First-principles data

crystal; theory; remark; reaction energy for separately adsorbed reactants and products [eV]
reaction Mo(CH2CHCH2)Cp(CO)2* + O* → Mo(cyclo[CCHCHCHCH])(CH2CHCH2)(CO)2* + OH* on Mo(321); r²SCAN+rVV10//rev-vdW-DF2; this method puts whole depositions too far uphill; -0.28
the reaction Zn(C2H5)F* → ZnF* + C2H5* on Ru(0001); r²SCAN+rVV10//rev-vdW-DF2; this method puts whole depositions too far uphill; -0.57